Calculated properties

Compound; Space group; System; Theory; Remark; E_f [eV]
ZrTiCu₂Si₄; P4mm; neutral Ti vacancy, 32-atom supercell, referenced to the pure elements; r²SCAN+SOC; doubtful: it includes the strain energy of another functional's geometry; 3.83